Computed values

[r2SCAN] half-Heusler NiTmSb: G = 68 GPa, modulus of elasticity in tension = 167 GPa